DFT results

crystal; system; theory; result
sodium–vanadium neutral-atom pair in isolation; lowest electronic state identified; scalar-relativistic r2SCAN; "highest occupied orbital energy (1.6 Å apart) -3.39 eV; highest occupied orbital energy (1.8 Å apart) -3.39 eV; highest occupied orbital energy (2 Å apart) -3.36 eV; highest occupied orbital energy (2.2 Å apart) -3.18 eV; highest occupied orbital energy (2.4 Å apart) -2.98 eV; highest occupied orbital energy (2.6 Å apart) -2.84 eV"
zinc–tantalum neutral-atom pair in isolation; lowest electronic state identified; scalar-relativistic r2SCAN; "highest occupied orbital energy (0.35 Å apart) -5.79 eV; highest occupied orbital energy (0.4 Å apart) -5.98 eV; highest occupied orbital energy (0.45 Å apart) -5.24 eV; highest occupied orbital energy (0.5 Å apart) -4.64 eV; highest occupied orbital energy (0.6 Å apart) -4.36 eV; highest occupied orbital energy (0.7 Å apart) -4.58 eV"
beryllium–tantalum neutral-atom pair in isolation; lowest electronic state identified; scalar-relativistic r2SCAN; "highest occupied orbital energy (0.45 Å apart) -5.03 eV; highest occupied orbital energy (0.5 Å apart) -4.53 eV; highest occupied orbital energy (0.6 Å apart) -3.84 eV; highest occupied orbital energy (0.7 Å apart) -3.51 eV; highest occupied orbital energy (0.8 Å apart) -3.40 eV; highest occupied orbital energy (0.9 Å apart) -3.43 eV"
chlorine–cadmium neutral-atom pair in isolation; lowest electronic state identified; scalar-relativistic r2SCAN; highest occupied orbital energy (2.2 Å apart) -5.74 eV